Calculated properties

| crystal | symmetry | system | theory | result |
|---|---|---|---|---|
| wurtzite zinc(II) oxide | - | Mg on the Zn site, in the growth limit that most favours this defect | r2SCAN with HSE06 band edges | E_form (E_F at midgap) 0.10 eV |
| Cu2ZnGeS2.5Se1.5 | I-42m | random alloy | DFT-r2SCAN | heat of formation -0.51 eV per atom |